DFT results

An interstitial chlorine atom in molybdenum phosphide (MoP) in P-6m2 (Cl2 partial pressure of 1 bar, provided no compound precipitates) was studied in PBEsol on rescaled r²SCAN geometries (remark: not checked against measurements), where its log₁₀ c_eq (dissolved Cl atoms per host atom, T = 100 °C) equals -90.3, its log₁₀ c_eq (dissolved Cl atoms per host atom, T = 400 °C) equals -52.5 and its log₁₀ c_eq (dissolved Cl atoms per host atom, T = 800 °C) equals -34.9.